First-principles data

* NbTe4 (P4/mcc, #124), (100) surface plane, 19.5 Å thick film: HSE06 hybrid DFT work function 4.9 eV
* HfTaS3Se, Nb substituting for Ta in a sheet, 1 in 6: r2SCAN meta-GGA (remark: doubtful) work function 5.2 eV
* ScHf2Zr3N6 (C2/m), (010) surface, 4.8 Å film: r2SCAN meta-GGA work function 3.3 eV
* Pt3TaTeSe7 (Pm), sheet, 1 layer: rVV10 (remark: doubtful) work function 4.8 eV
* AlAgCoTi (P4mm, #99), (110) surface plane, 16.1 Å thick film: SOGGA work function 4.2 eV
* WIr (P4/mmm), (110) surface, 11.7 Å film: DFT (PBEsol) work function 4.8 eV
* MoTaS2Se2 (Pmc2_1, #26), ultrathin sheet, layer count 4: r²SCAN+rVV10 (remark: doubtful) work function 5.9 eV
* orthorhombic gersdorffite (NiAsS), (100) surface plane, 11.2 Å thick film: r²SCAN+rVV10 work function 5.1 eV
* Ru3NbTa2 (P4/mmm, #123), (110) surface plane, 6.4 Å thick film: DFT (PBEsol) work function 4.6 eV
* W2TaS4Se2 (Cm, #8), ultrathin sheet, layer count 2: HISS (remark: doubtful) work function 5.7 eV
* InCuAgHf, (110)-oriented film, ~14 Å thick, outermost Ag replaced by Au: DFT (PBEsol) work function 4.5 eV
* IrTaCa (P4/nmm, #129), (101) surface plane, 3.7 Å thick film: optPBE-vdW work function 3.8 eV
* Al11Cu (C2/m, #12), (100) surface plane, 7.2 Å thick film: DFT (PBEsol) work function 3.9 eV
* Hf2SnSe6 (P-31m), sheet, 3 layers: rVV10 (remark: doubtful) work function 5.9 eV
* VTi (P4/nmm, #129), (001) surface plane, 19.3 Å thick film: DFT-LDA work function 3.7 eV
* SnWS3Te (Imm2, #44), (110) surface plane, 10.5 Å thick film: vdW-DF2 work function 5.2 eV